Calculated properties

1. film of tetragonal lanthanum copper oxysulfide (102) on cubic aluminum arsenide (110): r2SCAN+rVV10 with HSE06 band edges valence band offset ΔEv (positive if lower in AlAs) -0.16 eV, conduction band offset ΔEc (positive if lower in AlAs) 0.72 eV